First-principles data

Crystal & Symmetry & Case & Theory & Remark & Result \\
\hline
Lu adatom on Al2Lu(100) (C15 structure, Lu termination) & - & without reconstruction, thermodynamically most stable termination & DFT-r2SCAN & not checked against measurements; its lowest form is Lu on Al's site plus Al adatom; uses lower magnetic states in which it wasn't relaxed; this ideal face wouldn't be stable in equilibrium & E_f,eff (300 °C, stoichiometric bulk reference) 0.47 eV \\
the Al adatom on Al-terminated L10 TiAl(100) & - & ideal cut, lowest-energy termination & RPBE & not checked against measurements; uses lower magnetic states in which it wasn't relaxed & E_f,eff (300 °C, stoichiometric bulk reference) 0.86 eV \\
single Al adatom on the Ca-terminated (311) surface of C15-Al2Ca & - & without reconstruction, thermodynamically most stable termination & RPBE & not checked against measurements; this ideal face wouldn't be stable in equilibrium & E_f,eff (300 °C, stoichiometric bulk reference) 0.07 eV \\
Si vacancy on the Si/Zr-terminated (001) surface of C49 ZrSi2 & - & ideal truncation of the bulk crystal & DFT-r2SCAN & not checked against measurements; this ideal face wouldn't be stable in equilibrium & E_f,eff (300 °C, stoichiometric bulk reference) 0.89 eV \\
Si vacancy on the Si/Zr-terminated (111) surface of CrB-type ZrSi & - & without reconstruction, thermodynamically most stable termination & DFT-PBEsol & not checked against measurements & E_f,eff (300 °C, stoichiometric bulk reference) 2.11 eV \\
the Al vacancy on Al/Hf-terminated CrB-type HfAl(111) & - & ideal cut, lowest-energy termination & RPBE & not checked against measurements & E_f,eff (300 °C, stoichiometric bulk reference) 0.85 eV \\
YAl2 & Fd-3m, no. 227 & missing yttrium atom (VY) & DFT-PBEsol & the same calculation in r2SCAN missed its lab check on diffusion in compounds & effective E_f of the defect in stoichiometric material at 300 °C 1.90 eV \\
Al3Nb(001) surface Al vacancy (D022, Al-terminated) & - & without reconstruction, thermodynamically most stable termination & DFT-PBEsol & not checked against measurements; this ideal face wouldn't be stable in equilibrium & E_f,eff (300 °C, stoichiometric bulk reference) -0.06 eV \\